Simulation summary

Q: What does rMS-RPBEl give for a (110) film of Mn2FeGa (about 8 Å thick) (remark: doubtful)?
A: The work function φ is 4.48 eV.